Within a learned potential, Reuss's bound at 300 K, on a structure that the potential relaxed and DFT didn't, CaAgSb (space group P6_3mc, #186) is found to have a Reuss-averaged bulk modulus BR at room temperature (ML potential) of 51.6 GPa. LiPb2NdS4 (space group Cmmm, #65) was studied in r2SCAN+rVV10, where its enthalpy of formation equals -1.33 eV/atom. Within DFT-PBEsol, ThSbAs (space group I4/mmm, #139) is found to have a bulk resistivity at room temperature of 13.3 μΩ·cm. When AlF3 (R-3c) is measured, the band gap is 11.0 eV (approximate value). AlF3 (space group P6/mmm, #191) was studied in hybrid DFT (HSE06), where its calculated smallest direct band-gap energy Eg,dir equals 10.95 eV. Within DFT (r2SCAN), LiNbCo2 (space group Fm-3m) (no spin) is found to have an enthalpy of formation of 0.12 eV/atom. KCaBO3 (space group C2/m, #12) was studied in DFT (r2SCAN), where its magnetic moment per atom equals 0.00 Bohr magnetons per atom. Within r2SCAN+D4, CuHgSCl (space group Pmma, #51) is found to have a minimum splitting between the top two valence bands near the VBM of 0.00 eV, a hole effective mass in the lightest direction of 0.42 m0, a maximum eigenvalue of the hole effective-mass tensor of 16.69 m0, a vertical energy spacing from the valence band edge to the next band below of 0.05 eV, an in-plane hole effective mass anisotropy (max/min) of 11.4 and a hole effective mass along the lightest in-plane direction of 0.42 m0. SnP2Se6 (space group R3, #146) was studied in rev-vdW-DF2, where its magnetic moment per atom equals 0.00 Bohr magnetons per atom.